Computed values

* product adduct Mo(N(CH₃)₂)Cl₄···Al(N(CH₃)₂)2Cl of the gas-phase ligand exchange between MoCl₅ and Al(N(CH₃)₂)3, spin-1/2 state: ωB97X-D3(BJ) scissile Mo–Cl bond distance 4.53 angstrom, Mo–Cl Mayer BO (bond cleaved in the reaction) 0.00, scissile Al–N bond distance 1.93 angstrom, Al–N Mayer BO (bond cleaved in the reaction) 0.61, r(Mo–N) for the bond made in the reaction 2.19 angstrom, MBO of the Mo–N bond that forms in the reaction 0.62
* MoCl₅ + Al(C₂H₅)₃ → Mo(C₂H₅)Cl₄ + Al(C₂H₅)₂Cl (gas-phase ligand exchange): ωB97X-D3(BJ) r(Mo–Cl) of the reacting bond in the first reactant 2.28 angstrom, Mo–Cl Mayer bond order in the first reactant (reacting bond) 1.13, Hirshfeld charge q_Mo in reactant 1 0.65 e, R_Al–C (reacting bond in reactant 2) 1.96 angstrom, Al–C Mayer bond order in the second reactant (reacting bond) 1.03, Hirshfeld charge at the Al center of the second reactant 0.57 e
* MoO(CH₃)₂Cl₂ + Al(CH₃)₃ → MoO(CH₃)₃Cl + Al(CH₃)₂Cl (gas-phase ligand exchange): ωB97X-D3(BJ) r(Mo–Cl) of the reacting bond in the first reactant 2.27 angstrom, Mo–Cl Mayer bond order in the first reactant (reacting bond) 1.05, Hirshfeld charge q_Mo in reactant 1 0.80 e, R_Al–C (reacting bond in reactant 2) 1.96 angstrom, Al–C Mayer bond order in the second reactant (reacting bond) 1.05, Hirshfeld charge at the Al center of the second reactant 0.59 e
* gas-phase protonolysis TS for MoCl₄ + CH₃SH → Mo(CH₃S)Cl₃ + HCl, along the triplet reaction coordinate: ωB97X-D3(BJ) breaking Mo–Cl bond length 2.59 angstrom, Mayer bond order of the scissile molybdenum–chlorine bond 0.54, breaking H–S bond length 1.67 angstrom, Mayer bond order of the scissile hydrogen–sulfur bond 0.41, Mo···S separation in the nascent bond 2.38 angstrom, Mo–S Mayer bond order (forming bond) 0.91
* product complex of the gas-phase abstraction Mo((CH3)3CN)2Cl2 + SiH3 → Mo((CH3)3CN)2Cl + SiH3Cl, spin-1/2 state: ωB97X-D3(BJ) scissile Mo–Cl bond distance 2.61 angstrom, Mo–Cl Mayer BO (bond cleaved in the reaction) 0.34, r(Si–Cl) for the bond made in the reaction 2.12 angstrom, MBO of the Si–Cl bond that forms in the reaction 0.90
* transition state of the gas-phase protolysis Mo((CH3)3CN)2Cl2 + HI → Mo((CH3)3CN)2ClI + HCl, singlet-state reaction: ωB97X-D3(BJ) breaking Mo–Cl bond length 2.51 angstrom, Mayer bond order of the scissile molybdenum–chlorine bond 0.63, breaking H–I bond length 1.79 angstrom, Mayer bond order of the scissile hydrogen–iodine bond 0.60, Mo···I separation in the nascent bond 2.91 angstrom, Mo–I Mayer bond order (forming bond) 0.55
* gas-phase protonolysis TS for Mo(OH)₂Cl₃ + H₂O → Mo(OH)₃Cl₂ + HCl, on the doublet surface: ωB97X-D3(BJ) breaking Mo–Cl bond length 2.84 angstrom, Mayer bond order of the scissile molybdenum–chlorine bond 0.40, breaking H–O bond length 1.42 angstrom, Mayer bond order of the scissile hydrogen–oxygen bond 0.23, Mo···O separation in the nascent bond 1.98 angstrom, Mo–O Mayer bond order (forming bond) 0.80
* gas-phase reaction between MoCl₅ and GeH₂ yielding the insertion product Mo(GeH₂Cl)Cl₄: ωB97X-D3(BJ) (remark: the bond is only partly broken in the product) r(Mo···Cl) in the product (cleaved bond) 2.72 angstrom, BO_Mayer(Mo–Cl) of the broken bond in the product 0.40, Mo-Ge distance in the product (new bond) 2.53 angstrom, product Mayer bond order for the newly created Mo–Ge bond 0.83, Ge-Cl distance in the product (new bond) 2.18 angstrom, product Mayer bond order for the newly created Ge–Cl bond 0.83
* post-reactive complex in the gas-phase reaction of MoH₂Cl₂ with H₂ to give MoH₃Cl and HCl, S = 1: ωB97X-D3(BJ) scissile Mo–Cl bond distance 2.61 angstrom, Mo–Cl Mayer BO (bond cleaved in the reaction) 0.36, length of the H-H bond cleaved in the reaction 2.88 angstrom, MBO(H–H), bond broken by the reaction 0.00, r(Mo–H) for the bond made in the reaction 1.68 angstrom, MBO of the Mo–H bond that forms in the reaction 0.98
* MoHCl₃ + SiH₄ → MoH₂Cl₂ + SiH₃Cl (gas-phase ligand exchange): ωB97X-D3(BJ) r(Mo–Cl) of the reacting bond in the first reactant 2.22 angstrom, Mo–Cl Mayer bond order in the first reactant (reacting bond) 1.10, Hirshfeld charge q_Mo in reactant 1 0.57 e, R_Si–H (reacting bond in reactant 2) 1.48 angstrom, Si–H Mayer bond order in the second reactant (reacting bond) 0.96, Hirshfeld charge at the Si center of the second reactant 0.29 e